When Mg2La3Cd [Amm2] is calculated with r2SCAN, the mean distance from Cd to its 14 nearest neighbours is 3.623 Å.